First-principles data

## an isolated pair of neutral P and Mn atoms, lowest electronic state found, head-on collision, by centre-of-mass energy
scalar-relativistic CCSD(T) results
remark: not checked against measurements; a point of its curve is missing
turning-point distance for a collision energy of 30 eV: 1.162 Å

## an isolated pair of neutral Lu and Hg atoms, lowest electronic state found, head-on collision, by centre-of-mass energy
scalar-relativistic PBE0 results
remark: not checked against measurements
turning-point distance for a collision energy of 1000 eV: 0.769 Å
turning-point distance for a collision energy of 3000 eV: 0.583 Å

## neutral La atom interacting with a neutral Re atom in vacuum, lowest-energy state found, zero impact parameter, as a function of c.m. collision energy
scalar-relativistic PBE0 results
remark: not checked against measurements; lacks spin-orbit coupling, which matters here
turning-point distance for a collision energy of 1 eV: 1.829 Å
turning-point distance for a collision energy of 3 eV: 1.768 Å
turning-point distance for a collision energy of 10 eV: 1.639 Å
turning-point distance for a collision energy of 30 eV: 1.467 Å
turning-point distance for a collision energy of 100 eV: 1.235 Å
turning-point distance for a collision energy of 300 eV: 1.008 Å

## an isolated pair of neutral Ta and Hg atoms, lowest electronic state found, head-on collision, by centre-of-mass energy
scalar-relativistic ωB97M-V results
remark: not checked against measurements
turning-point distance for a collision energy of 300 eV: 1.015 Å
turning-point distance for a collision energy of 1000 eV: 0.775 Å
turning-point distance for a collision energy of 3000 eV: 0.586 Å

## neutral Fe atom interacting with a neutral W atom in vacuum, lowest-energy state found, zero impact parameter, as a function of c.m. collision energy
scalar-relativistic CCSD(T) results
remark: not checked against measurements; lacks spin-orbit coupling, which matters here
turning-point distance for a collision energy of 30 eV: 1.249 Å